Simulation summary

At the PBEsol level, F6LuNaRb2 (space group I4/m) (remark: without LO-TO splitting) shows a highest optical phonon frequency at Γ of 493 1/cm.

According to MACE-MPA-0 (machine-learned potential), ordered Cd0.25Hg0.5Zn0.25S0.75Se0.25 (space group Pm) has a formation energy per atom of -0.42 eV per atom.

According to PBEsol, CoFe2 (space group P-3m1) (-1.5% (0001) biaxial strain) has a density of states within about 0.2 eV of the Fermi energy of 0.495 states/eV per atom, a spin polarization P close to the Fermi level of -4.89 %, a maximum local spin moment of 2.677 μ_B, an energy relative to the unstrained structure of 7.729 meV atom⁻¹ and a half-trace of the in-plane stress tensor (compression negative) of -7.553 GPa.

At the HSE06 level, CMn3Zn (space group Pm-3m) (+2.4% (110) biaxial strain, out-of-plane dimension fixed) (remark: without LO-TO splitting) shows a highest optical phonon frequency at Γ of 597 1/cm.

At the PBEsol level, MoTaV2W2 (space group Amm2) shows an electron-phonon resistivity at 300 K of 8.8 uOhm cm.

According to r²SCAN, K2PtS2 (space group Cmc2_1) has an average electron effective mass of 0.75 m_e.

At the optB86b-vdW level, Y6Ag3AuIn2 (space group I4mm) (remark: doubtful: it includes the strain energy of another functional's geometry) shows a mixing energy relative to Y3Ag2In and Y3Au2In in the P4/mmm structure of -2.283 meV atom⁻¹.

At the HSE06 level, La2O2Te (space group P-3m1) shows a formation energy per atom of -3.08 eV per atom.

According to PBEsol, Pd4InGaAl4 (space group C2/m) (at 3 GPa) has a density of states within about 0.2 eV of the Fermi energy of 0.252 states/eV per atom.

According to PBEsol, ordered Ti0.25Zr0.75 (space group Pmm2) has an atomic volume of 21.1 Å3/atom.

At the r2SCAN+D3(BJ) level, LaCu2Zn2 (space group I4/mmm) shows a computed band-gap energy of 0.00 eV.

At the r²SCAN level, Mg2Pd3Si (space group R-3m) shows an atomic volume of 16.0 Å3/atom.

At the PBEsol level, BrCl5KNaTe (space group P1) shows an atomic volume of 31.9 Å3/atom.

At the r²SCAN level, MgWPt2 (space group P4/mmm) shows a D_calc of 16.09 g cm⁻³, a nearest-neighbor distance averaged over all atoms of 2.769 Å, a unit-cell parameter a of 2.802 Å, a lattice parameter c of 7.867 Å and a mean distance between the tungsten site and the 12 closest atoms of 2.773 Å.

At the RS-DDH level, ordered Cd0.5Zn0.5Te (space group Pmm2) (+2% (001) biaxial strain) shows a computed direct gap E_g,dir of 1.601 eV.

At the HSE12s level, Na2PSe4Tl (space group I-42m) (under 4 GPa) shows a computed direct gap E_g,dir of 2.784 eV.